First-principles data

crystal; case; functional; remark; solute segregation energy to the energetically preferred site from a substitutional site in bulk CoSi (negative if bound) [eV]
Mn substituting for Si at the coincidence interface between O-terminated α-quartz SiO2(0001) and B20 CoSi(001); one solute atom per 1.54 nm², with SiO2 strained 2.9% and 1.8% to fit a 8:7 surface-cell match at 0° rotation; r2SCAN; "not checked against measurements; an idealized interface, with no sites tried inside the SiO2; the partner has distorted; r2SCAN probably overstates its magnetism; the host has moments that may be an artifact; the interface was relaxed in a higher electronic state"; -1.38